DFT results

r²SCAN run on interstitial H near the interface of pseudomorphic Al0.25Ga0.75N on GaN(0001), 5.2 Å into the Al0.25Ga0.75N from interface 2, the N face, (000-1), of GaN against Al0.25Ga0.75N, bonded to 1 Ga + 1 N at charge +1, bonded to 3 Ga at charge -1 (remark: one site in one model; the same calculation in HSE06 missed its lab check) finished: transition level above valence band of GaN (+1/-1) = 2.14 eV
HSE06 run on interstitial H near the interface of SiO2 on the polar faces of GaN, 5.0 Å into the GaN from interface 1, the Ga face, (0001), of GaN against SiO2, bonded to 1 N at charge +1, bonded to 3 Ga at charge -1 (remark: one site in one model; a metastable level; this method missed its lab check) finished: transition level above valence band of GaN (0/-1) = 1.91 eV, transition level below conduction band of GaN (0/-1) = 1.30 eV, transition level above valence band of amorphous SiO2 (0/-1) = 2.93 eV, transition level below conduction band of amorphous SiO2 (0/-1) = 4.54 eV
HSE06 run on oxygen vacancy near the interface of (0001)-oriented GaN with Al2O3, 4.8 Å into the amorphous Al2O3 from interface 1, the Ga face, (0001), of GaN against Al2O3, at a site bonded to 3 Al (remark: one site in one model; a metastable level; not converged with the cell's size; this method missed its lab check) finished: transition level above valence band of GaN (+1/0) = 1.58 eV, transition level below conduction band of GaN (+1/0) = 1.63 eV, transition level above valence band of amorphous Al2O3 (+1/0) = 2.50 eV, transition level below conduction band of amorphous Al2O3 (+1/0) = 2.93 eV
r²SCAN run on Ga dangling bond (backed by three N) with Si in place of the Ga near the interface of Si3N4 on the polar faces of GaN, 0.6 Å into the GaN from interface 1, the Ga face, (0001), of GaN against Si3N4 (remark: one site in one model; the same calculation in HSE06 missed its lab check) finished: transition level above valence band of GaN (+1/0) = 1.74 eV